Computed values

Er-doped m-ZrO2 (P21/c), 6.25 cat% Er, with 1.56% compensating O vacancies (fully relaxed, single Zr30Er2O63 SQS) was studied in DFT (LDA) (remark: not checked against measurements), where its ε∞ (mean) equals 5.19.

an O vacancy in amorphous InGaZnO4 (cooled at 270 K/ps) (168-atom sample no. 3) was studied in DFT-HSE06 (remark: a learned potential made the glass; not checked against measurements; corrected for the glass's own relaxation), where its percolation threshold energy for long-range hopping above the most stable site, charge state +2 equals 1.35 eV.

the fcc Rh(111) / 6 atomic planes of Ta-terminated anti-CdI2-type Ta2N(0001) / fcc Rh(111) junction (stack listed bottom to top, 4:3:4 surface unit cells, maximum strain 0.6%, twist between close-packed rows of successive crystals 30° then 30°, leads aligned) was studied in DFT-PBEsol (remark: the same calculation in r2SCAN missed its lab check; an idealized interface), where its adhesion energy between the Ta2N and the upper Rh equals 5.93 J/m2.

amorphous In_2Al_1O_x was studied in DD-RSH-CAM (Thomas-Fermi range) (remark: a learned potential made the glass; not checked against measurements; this method's gaps are too wide, to judge by measurements on In-Ga-Zn oxides; larger cells give narrower gaps), where its computed band gap counting localized tail states as band states equals 4.40 eV.

Within rev-vdW-DF2, hydrogen transfer from adsorbed CH3NH2 to the Si-terminated TiSi(210) surface (b < c < a setting) to form adsorbed CH2NH2 is found to have a transition-state C–H bond length for the bond being broken of 1.69 Å, a magnitude of the imaginary frequency at the transition state in the rigid-slab approximation of 884 cm^-1, a q_Bader(ads) at the TS of -0.38 e and a ZPE correction to the forward barrier of -0.18 eV.

F_O in amorphous In-Ga-Zn-O (In:Ga:Zn = 5:1:6) (substituting for O that had Zn neighbors at 1.94, 1.97 and 2.03 Å and one In at 2.10 Å, Fermi energy at the conduction band edge, with respect to ½F2 and ½O2) was studied in DFT-r2SCAN (remark: a learned potential made the glass; not checked against measurements; one site in one model), where its formation energy in charge state +1 equals -1.73 eV.

the surface reaction NH3_ads → NH2_ads + H_ads on single-crystal Pt(111) was studied in harmonic transition-state theory on rev-vdW-DF2 (remark: this method missed its lab check on barriers), where its log10 k_fwd (s⁻¹) at 200 °C equals -0.3, its log10 k_fwd (s⁻¹) at 300 °C equals 2.0, its log10 k_fwd (s⁻¹) at 400 °C equals 3.5, its log₁₀(k_−1/s⁻¹), reverse step, per site with θ = 1 for each reacting adsorbate, T = 300 °C equals 6.7 and its base-10 logarithm of the reactive sticking coefficient at 300 °C equals -3.8.

the (212) twin boundary in rutile TiO2 was studied in DFT-PBEsol (remark: not checked against measurements; may depend on the cell's size), where its interfacial work of separation equals 1.33 J/m2.